DFT results

According to r²SCAN, NpPt5Si in P4/mmm has a net magnetization of 0.00 μB/atom.
According to r²SCAN+U, F$_{2}$FeLi$_{3}$O$_{8}$P$_{2}$V in P$\bar{1}$ has a net magnetization of 0.00 μB/atom.